| Crystal | Symmetry | Functional | Energy of mixing from Ga6AsP5 and Al6AsP5 in the R3 structure [meV/atom] |
|---|---|---|---|
| Al5GaAsP5 | R3 | GFN1-xTB (tight binding) | -25.37 |